Compound, Symmetry, System, Theory, Remark, ΔE_sub [eV]
Ba2Ir2BSn2, "C2/m, No. 12", "Ru on the Ir site (Ru_Ir), 1 in 8", OFR2, doubtful: it includes the strain energy of another functional's geometry, 0.73